First-principles data

HSE06-D3(BJ)//r2SCAN+rVV10 run on amorphous SiO2 with 4.1 OH per nm², reaction O-H* + SiMe4 → O-SiMe3* + CH4 (first ligand exchange), 1.45 nm² cell (remark: not checked against measurements; one patch of a glass that a learned potential made; the reference surface relaxed to a lower form) finished: adsorption energy before reaction (negative if bound) = -0.71 eV, reaction energy (from the separated reactants to the separated products) = -1.52 eV, reaction energy (from the separated reactants to the separated products, at the best site found) = -1.61 eV, reaction energy (from the separated reactants to the adsorbed products, before desorption) = -1.79 eV, desorption energy of the gaseous product = 0.27 eV